Calculated properties

RPBE//r²SCAN+rVV10 run on α-cristobalite SiO₂(101) with 4.9 single Si-OH groups per nm², reaction O-SiMe2(NMe2)* + HCOOH → O-SiMe2(O2CH)* + HNMe2 (co-reactant's ligand exchange; following O-H* + SiMe2(NMe2)2 → O-SiMe2(NMe2)* + HNMe2; the grafted Si is bonded to one O of the surface), 1.63 nm² cell (remark: r2SCAN+rVV10 missed its lab check on barriers; the saddle may be that of another motion) finished: activation barrier (from the adsorbed state) = 0.69 eV, transition-state energy (relative to the separated reactants) = 0.75 eV, reverse barrier (from the adsorbed products) = 0.89 eV, overall barrier (largest rise from any state to a later one, desorption included) = 0.75 eV
rev-vdW-DF2//r²SCAN+rVV10 run on otherwise H-covered Si(001)-2×1, reaction SiH2Cl2(g) → SiHCl2* + H* (dissociative adsorption) at the two atoms of one dimer (bare Si and bare Si), 2.36 nm² cell (remark: r2SCAN+rVV10 missed its lab check on barriers) finished: activation barrier (from the adsorbed state) = 0.17 eV, transition-state energy (relative to the separated reactants) = -0.16 eV, reverse barrier = 2.11 eV, overall barrier (largest rise from any state to a later one) = 0.17 eV